TiSi2 (Fddd), interstitial C next to a vacancy of Si, with a the shortest axis and c the longest
functional: r2SCAN + defect scattering theory
remark: not checked against measurements
residual resistivity in the dilute limit (averaged over directions): 23.7 μΩ cm per at.%
residual resistivity in the dilute limit (along a): 20.9 μΩ cm per at.%
residual resistivity in the dilute limit (along b): 24.3 μΩ cm per at.%
residual resistivity in the dilute limit (along c): 25.8 μΩ cm per at.%

H-saturated Si(100)-2×1 (two H per dimer, one on each Si), reaction Si-H* + Zr(MeCp)2Me(OMe) → Si-Zr(MeCp)2(OMe)* + CH4 (ligand exchange on a hydrogen-ended surface), 1.18 nm² cell
functional: RPBE//r2SCAN+rVV10
remark: not checked against measurements
adsorption energy before reaction (negative if bound): 0.45 eV
reaction energy (from the separated reactants to the separated products): 0.32 eV
reaction energy (from the separated reactants to the separated products, at the best site found): -0.17 eV
reaction energy (from the separated reactants to the adsorbed products, before desorption): 0.47 eV
desorption energy of the gaseous product: -0.15 eV